formula  space group  theory  remark  result
Fe2B(101) [I4/mcm] on top of AlGaAs2(100) [P-4m2] [zincblende (110)]  -  r2SCAN+rVV10  this method failed a lab check: work of separation  work of separation 1.94 J/m²
P4bm Ba2TiSi2O8(110) on P63mc AlN(10-10)  -  r2SCAN+rVV10  -  work of separation 1.93 J/m²; shortest distance across 1.83 Å; interface dipole 0.321 eV
Cs2ZrCl6(110) [Fm-3m] on top of BaSnO3(110) [Pm-3m]  -  r2SCAN+rVV10  -  work of separation 0.817 J/m²; shortest distance across 1.93 Å; interface dipole -0.300 eV
In0.0625Al0.25Ga0.6875N–GaN heterointerface (substrate: GaN(0001))  -  HSE06 + SOC  -  electron barrier from the first layer into the second -0.107 eV; calculated first layer's gap 3.47 eV; calculated second layer's gap 3.22 eV
Fm-3m Cu(111) on P21/c As2S3(010)  -  r2SCAN+rVV10  this method failed a lab check: work of separation  work of separation 0.959 J/m²
Ge(111) covered by YSi  -  DFT (r2SCAN)  -  interface energy 0.239 J/m²
In0.125Al0.4375Ga0.4375As0.8125P0.1875–Ge heterointerface (substrate: MgS0.5625Se0.4375(110))  -  HSE06 + SOC  -  hole barrier from the first layer into the second -0.912 eV; calculated first layer's gap 1.62 eV; calculated second layer's gap 0.281 eV
Ba2Ga3Ge  #156  DFT (r2SCAN)  -  density 5.42 g/cm³; cohesive energy 3.36 eV/atom; states at Fermi level 0.349 per eV per atom
BAs(001) covered by Mg  -  r2SCAN with HSE06 band edges  this method failed a lab check: a barrier's change between two contacts on one III–V crystal; this method failed a lab check: a barrier's change between two nitrides or other such compounds on Si or Ge  electron barrier 1.43 eV; hole barrier 0.333 eV
two-layer TiTeSe  -  r2SCAN+rVV10  this method failed a lab check: work of separation  work of separation 0.330 J/m²
β-Al1.5In0.25Ga0.25O3–β-AlGa0.5In0.5O3 heterointerface (substrate: β-Al0.75Ga1.25O3(010))  -  a dielectric-dependent hybrid + SOC  this method failed a lab check: barrier for holes  hole barrier from the first layer into the second -0.111 eV
Al2O3(100) [C2/m] with a GaP(110) [F-43m] overlayer  -  r2SCAN+rVV10 with HSE06 band edges  -  valence offset (film less substrate) 1.77 eV; conduction offset (film less substrate) -2.65 eV